Calculations on electron-impact ion-pair formation from gas-phase BFI2 giving BI2⁺ and F⁻ with r²SCAN-D4//ωB97X-D3(BJ) (remark: not checked against measurements) yield a 0 K thermochemical limit for the reaction of 10.35 eV.